{"formula": "hydrogen interstitial (H_i) in low-density amorphous InGaZnO4, density 5.24 g/cc", "case": "sample #5 (168 atoms), Fermi level at the CBM, relative to ½H2", "xc": "r²SCAN", "remark": "a learned potential made the glass; the activation energy is too high, to judge by measurements", "lowest formation energy plus long-range migration barrier (charge +1) [eV]": 0.16}
{"formula": "an O vacancy in amorphous Ga-Zn oxide (Ga:Zn = 1:2)", "case": "156-atom sample no. 6, Fermi level at the conduction band minimum, against ½O2", "xc": "HSE06", "remark": "a learned potential made the glass; not checked against measurements", "lowest formation energy plus long-range migration barrier (charge +2) [eV]": 4.73}
{"formula": "an O vacancy in amorphous In-Ga-Zn oxide (In:Ga:Zn = 4:1:1)", "case": "174-atom sample no. 2, Fermi level at the conduction band minimum, against ½O2", "xc": "HSE06 (relaxed in HSE06)", "remark": "a learned potential made the glass; not checked against measurements; the highest saddle's energy is only estimated; corrected for the glass's own relaxation", "lowest formation energy plus long-range migration barrier (charge +2) [eV]": 3.25}
{"formula": "interstitial H in amorphous Ga-Zn-O with an Ga/Zn atomic ratio of 2/1", "case": "sample #3 (168 atoms), Fermi level at the CBM, relative to ½H2", "xc": "r²SCAN", "remark": "a learned potential made the glass; the activation energy is too high, to judge by measurements", "lowest formation energy plus long-range migration barrier (charge +1) [eV]": 0.62}
{"formula": "interstitial H in amorphous In-Ga oxide (In:Ga = 1:1)", "case": "180-atom sample no. 5, Fermi level at the conduction band minimum, against ½H2", "xc": "HISS", "remark": "a learned potential made the glass; the activation energy is too high, to judge by measurements; the highest saddle's energy is only estimated", "lowest formation energy plus long-range migration barrier (charge +1) [eV]": 0.80}
{"formula": "amorphous indium gallium zinc oxide (In:Ga:Zn = 2:1:3 in atomic ratio) with interstitial hydrogen", "case": "sample #3 (162 atoms), Fermi level at the CBM, relative to ½H2", "xc": "DD-PBE0", "remark": "a learned potential made the glass; the activation energy is too high, to judge by measurements", "lowest formation energy plus long-range migration barrier (charge +1) [eV]": 0.58}
{"formula": "amorphous indium gallium zinc oxide (In:Ga:Zn = 3:2:1 in atomic ratio) with interstitial hydrogen", "case": "sample #4 (174 atoms), Fermi level at the CBM, relative to ½H2", "xc": "DD-PBE0", "remark": "a learned potential made the glass; the activation energy is too high, to judge by measurements", "lowest formation energy plus long-range migration barrier (charge +1) [eV]": 0.37}
{"formula": "interstitial H in amorphous In-Ga-O with an In/Ga atomic ratio of 1/5", "case": "sample #8 (180 atoms), Fermi level at the CBM, relative to ½H2", "xc": "HSE06 (relaxed in HSE06)", "remark": "a learned potential made the glass; the activation energy is too high, to judge by measurements", "lowest formation energy plus long-range migration barrier (charge +1) [eV]": 0.83}
{"formula": "an O vacancy in amorphous In-Ga-Zn oxide (In:Ga:Zn = 5:1:3)", "case": "mean over samples, Fermi level at the conduction band minimum, against ½O2", "xc": "HSE06", "remark": "a learned potential made the glass; not checked against measurements", "lowest formation energy plus long-range migration barrier (charge +2) [eV]": 2.84}
{"formula": "V_O defect in amorphous In-Ga-Zn oxide, In/Ga/Zn = 1/3/2", "case": "sample #4 (168 atoms), Fermi level at the CBM, relative to ½O2", "xc": "HSE06 (relaxed in HSE06)", "remark": "a learned potential made the glass; not checked against measurements; corrected for the glass's own relaxation", "lowest formation energy plus long-range migration barrier (charge +2) [eV]": 4.17}
{"formula": "amorphous indium gallium zinc oxide (In:Ga:Zn = 1:3:6 in atomic ratio) with interstitial hydrogen", "case": "sample #3 (154 atoms), Fermi level at the CBM, relative to ½H2", "xc": "HSE06", "remark": "a learned potential made the glass; the activation energy is too high, to judge by measurements", "lowest formation energy plus long-range migration barrier (charge +1) [eV]": 0.57}
{"formula": "oxygen vacancy in amorphous mixed In–Ga oxide, metal ratio In:Ga = 2:1", "case": "sample #6 (180 atoms), Fermi level at the CBM, relative to ½O2", "xc": "HISS", "remark": "a learned potential made the glass; not checked against measurements; the highest saddle's energy is only estimated; corrected for the glass's own relaxation", "lowest formation energy plus long-range migration barrier (charge +2) [eV]": 4.05}
{"formula": "interstitial H in amorphous Ga-Zn-O with an Ga/Zn atomic ratio of 1/1", "case": "sample mean, E_F at the conduction-band edge, referenced to ½H2", "xc": "r²SCAN", "remark": "a learned potential made the glass; the activation energy is too high, to judge by measurements", "lowest formation energy plus long-range migration barrier (charge +1) [eV]": 0.59}
{"formula": "amorphous indium gallium zinc oxide (In:Ga:Zn = 1:2:1 in atomic ratio) with interstitial hydrogen", "case": "sample #2 (171 atoms), Fermi level at the CBM, relative to ½H2", "xc": "HSE06 (relaxed in HSE06)", "remark": "a learned potential made the glass; the activation energy is too high, to judge by measurements", "lowest formation energy plus long-range migration barrier (charge +1) [eV]": 0.31}
{"formula": "amorphous indium gallium zinc oxide (In:Ga:Zn = 3:1:1 in atomic ratio) with interstitial hydrogen", "case": "sample #6 (168 atoms), Fermi level at the CBM, relative to ½H2", "xc": "DD-PBE0", "remark": "a learned potential made the glass; the activation energy is too high, to judge by measurements", "lowest formation energy plus long-range migration barrier (charge +1) [eV]": 0.50}
{"formula": "oxygen vacancy in amorphous In2O3", "case": "sample #1 (180 atoms), Fermi level at the CBM, relative to ½O2", "xc": "HSE06", "remark": "a learned potential made the glass; not checked against measurements; corrected for the glass's own relaxation; a lower path may be missing", "lowest formation energy plus long-range migration barrier (charge +2) [eV]": 1.92}
{"formula": "V_O defect in amorphous In-Ga-Zn oxide, In/Ga/Zn = 2/1/2", "case": "sample #7 (161 atoms), Fermi level at the CBM, relative to ½O2", "xc": "DD-PBE0", "remark": "a learned potential made the glass; not checked against measurements; the highest saddle's energy is only estimated", "lowest formation energy plus long-range migration barrier (charge +2) [eV]": 3.83}
{"formula": "amorphous indium gallium zinc oxide (In:Ga:Zn = 2:2:1 in atomic ratio) with interstitial hydrogen", "case": "sample #4 (168 atoms), Fermi level at the CBM, relative to ½H2", "xc": "HSE06", "remark": "a learned potential made the glass; the activation energy is too high, to judge by measurements", "lowest formation energy plus long-range migration barrier (charge +1) [eV]": 0.42}
{"formula": "oxygen vacancy in amorphous mixed In–Ga oxide, metal ratio In:Ga = 1:2", "case": "sample #8 (180 atoms), Fermi level at the CBM, relative to ½O2", "xc": "r²SCAN", "remark": "a learned potential made the glass; not checked against measurements; corrected for the glass's own relaxation; a lower path may be missing", "lowest formation energy plus long-range migration barrier (charge +2) [eV]": 3.82}
{"formula": "amorphous indium gallium zinc oxide (In:Ga:Zn = 5:1:6 in atomic ratio) with interstitial hydrogen", "case": "sample mean, E_F at the conduction-band edge, referenced to ½H2", "xc": "HSE06", "remark": "a learned potential made the glass; the activation energy is too high, to judge by measurements", "lowest formation energy plus long-range migration barrier (charge +1) [eV]": -0.03}
{"formula": "amorphous indium gallium zinc oxide (In:Ga:Zn = 3:1:2 in atomic ratio) with interstitial hydrogen", "case": "sample #1 (168 atoms), Fermi level at the CBM, relative to ½H2", "xc": "DD-PBE0", "remark": "a learned potential made the glass; the activation energy is too high, to judge by measurements", "lowest formation energy plus long-range migration barrier (charge +1) [eV]": 0.08}
{"formula": "interstitial H in amorphous Ga-Zn-O with an Ga/Zn atomic ratio of 5/1", "case": "sample #5 (174 atoms), Fermi level at the CBM, relative to ½H2", "xc": "HSE06", "remark": "a learned potential made the glass; the activation energy is too high, to judge by measurements", "lowest formation energy plus long-range migration barrier (charge +1) [eV]": 0.99}
{"formula": "V_O defect in amorphous In-Ga-Zn oxide, In/Ga/Zn = 2/1/1", "case": "sample #7 (171 atoms), Fermi level at the CBM, relative to ½O2", "xc": "r²SCAN", "remark": "a learned potential made the glass; not checked against measurements; corrected for the glass's own relaxation", "lowest formation energy plus long-range migration barrier (charge +2) [eV]": 2.83}
{"formula": "V_O defect in amorphous In-Ga-Zn oxide, In/Ga/Zn = 2/3/1", "case": "sample mean, E_F at the conduction-band edge, referenced to ½O2", "xc": "DD-PBE0", "remark": "a learned potential made the glass; not checked against measurements", "lowest formation energy plus long-range migration barrier (charge +2) [eV]": 4.55}